First-principles data

A neutral Zn vacancy (site 1 of 3) in SrAg6Zn6 (C2/m) (26-atom cell, from the pure elements) was studied in HSE06 hybrid DFT (remark: doubtful: it includes the strain energy of another functional's geometry), where its formation energy equals 0.82 eV.
Within r2SCAN meta-GGA, the (100) facet of tetragonal Ag₂TbSi₂ (I4/mmm, tetragonal) (4.1-Å-thick slab) is found to have a surface formation energy of 1.34 J m-2.